First-principles data

gas-phase DI channel e⁻ + ScI<sub>2</sub> → 2e⁻ + ScI⁺ + I by ωB97M-V//ωB97X-D3(BJ) (remark: not checked against measurements) => 0 K thermochemical limit for the reaction 10.00 eV
electron-impact ion-pair formation from gas-phase C<sub>2</sub>F<sub>5</sub>Br giving CF<sub>2</sub>BrCF<sub>2</sub>⁺ and F⁻, parent molecule: bromopentafluoroethane by B2GP-PLYP-D3(BJ)//ωB97X-D3(BJ) (remark: not checked against measurements) => 0 K thermochemical limit for the reaction 10.60 eV
electron-induced loss of a singly charged bromine cation from gas-phase TiBr<sub>2</sub> leaving neutral TiBr and 2 free electrons by ωB97M-V//ωB97X-D3(BJ) (remark: not checked against measurements) => 0 K thermochemical limit for the reaction 16.00 eV
the gas-phase dissociative electron attachment e⁻ + MoMeF3 → MoMeF2 + F⁻ by ωB97M-V//ωB97X-D3(BJ) (remark: not checked against measurements) => 0 K thermochemical limit for the reaction 1.72 eV
WF⁻ formation by electron attachment to gas-phase WFCl with loss of a neutral chlorine atom by B2GP-PLYP-D3(BJ)//ωB97X-D3(BJ) (remark: not checked against measurements; a ground state's spin is unsure) => 0 K thermochemical limit for the reaction 3.76 eV
the gas-phase dissociative ionization e⁻ + MnO(OH)2 → Mn(OH)2 + O⁺ + 2 e⁻ by CCSD(T)//ωB97X-D3(BJ) (remark: not checked against measurements; a large triples correction; spin-contaminated) => 0 K thermochemical limit for the reaction 16.58 eV
dissociative electron attachment to gas-phase Zr(NH<sub>2</sub>)<sub>3</sub> producing Zr(NH<sub>2</sub>)<sub>2</sub>⁻ and NH<sub>2</sub> by CCSD(T)//ωB97X-D3(BJ) (remark: not checked against measurements) => 0 K thermochemical limit for the reaction 3.90 eV
the gas-phase dissociative electron attachment e⁻ + CHFClI → CHFI + Cl⁻ by B2GP-PLYP-D3(BJ)//ωB97X-D3(BJ) (remark: not checked against measurements) => 0 K thermochemical limit for the reaction -0.18 eV
gas-phase dissociative ionization e⁻ + Cu(OMe) → Cu⁺ + OCH3 + 2 e⁻ by B2GP-PLYP-D3(BJ)//ωB97X-D3(BJ) (remark: not checked against measurements) => 0 K thermochemical limit for the reaction 10.33 eV
gas-phase ion-pair formation e⁻ + MoO2Cl(NMe2) → MoO2Cl⁻ + NMe2⁺ + e⁻ by B2GP-PLYP-D3(BJ)//ωB97X-D3(BJ) (remark: not checked against measurements; a ground state's spin is unsure; the ion is taken intact, though it has a lower isomer) => 0 K thermochemical limit for the reaction 10.42 eV
gas-phase dissociative ionization e⁻ + Mg(OH)(OtBu) → Mg(OtBu) + OH⁺ + 2 e⁻ by B2GP-PLYP-D3(BJ)//ωB97X-D3(BJ) (remark: not checked against measurements) => 0 K thermochemical limit for the reaction 17.52 eV
the gas-phase dissociative electron attachment e⁻ + CuH(hfac) → Cu(hfac)⁻ + H, hfac: hexafluoroacetylacetonato by PBE0-D3(BJ)//ωB97X-D3(BJ) (remark: not checked against measurements; the double hybrid and the other functionals disagree) => 0 K thermochemical limit for the reaction 0.23 eV
gas-phase dissociative ionization e⁻ + Rh(hfac)(C2H4)2 → Rh(C2H4)2 + hfac⁺ (rearranged) + 2 e⁻, hfac: hexafluoroacetylacetonato by r2SCAN-D4//ωB97X-D3(BJ) (remark: not checked against measurements) => 0 K thermochemical limit for the reaction 14.34 eV
gas-phase dissociative electron attachment e⁻ + BCl2(OtBu) → BCl(OtBu)⁻ (as loosely held pieces) + Cl by B2GP-PLYP-D3(BJ)//ωB97X-D3(BJ) (remark: not checked against measurements) => 0 K thermochemical limit for the reaction 3.80 eV
gas-phase dissociative ionization e⁻ + As(iPr)Cl2 → As(iPr)Cl + Cl⁺ + 2 e⁻ by r2SCAN-D4//ωB97X-D3(BJ) (remark: not checked against measurements) => 0 K thermochemical limit for the reaction 16.36 eV
gas-phase DI channel e⁻ + HfOCl<sub>2</sub> → 2e⁻ + HfCl<sub>2</sub>⁺ + O by CCSD(T)//ωB97X-D3(BJ) (remark: not checked against measurements) => 0 K thermochemical limit for the reaction 14.86 eV
the gas-phase dissociative electron attachment e⁻ + SnF2(OH)2 → SnF2(OH) + OH⁻ by ωB97M-V//ωB97X-D3(BJ) (remark: not checked against measurements) => 0 K thermochemical limit for the reaction 1.95 eV
dissociative electron attachment to gas-phase SnH<sub>3</sub>I yielding H⁻ and SnH<sub>2</sub>I by B2GP-PLYP-D3(BJ)//ωB97X-D3(BJ) (remark: not checked against measurements) => 0 K thermochemical limit for the reaction 2.49 eV
electron-induced loss of a singly charged oxygen cation from gas-phase MoO<sub>2</sub>Br leaving neutral MoOBr and 2 free electrons by ωB97M-V//ωB97X-D3(BJ) (remark: not checked against measurements) => 0 K thermochemical limit for the reaction 19.83 eV
electron-induced loss of a singly charged iodine cation from gas-phase MgI<sub>2</sub> leaving neutral MgI and 2 free electrons by ωB97M-V//ωB97X-D3(BJ) (remark: not checked against measurements) => 0 K thermochemical limit for the reaction 13.69 eV
gas-phase dissociative electron attachment e⁻ + Y(MeCp) → Y + MeCp⁻ by ωB97M-V//ωB97X-D3(BJ) (remark: not checked against measurements; a ground state's spin is unsure; an atom's spin-orbit lowering may be too small) => 0 K thermochemical limit for the reaction 2.37 eV
gas-phase dissociative ionization e⁻ + Rh(MeCp)(cod) → Rh(cod) + MeCp⁺ + 2 e⁻, cod: 1,5-cyclooctadiene by ωB97M-V//ωB97X-D3(BJ) (remark: not checked against measurements; a ground state's spin is unsure) => 0 K thermochemical limit for the reaction 11.91 eV
dissociative electron attachment to gas-phase RuCl(CO)<sub>3</sub> yielding Cl⁻ and Ru(CO)<sub>3</sub> by CCSD(T)//ωB97X-D3(BJ) (remark: not checked against measurements) => 0 K thermochemical limit for the reaction -0.10 eV
the gas-phase dissociative ionization e⁻ + Ni(CO)(PF3) → Ni(CO) + PF3⁺ + 2 e⁻ by B2GP-PLYP-D3(BJ)//ωB97X-D3(BJ) (remark: not checked against measurements) => 0 K thermochemical limit for the reaction 13.02 eV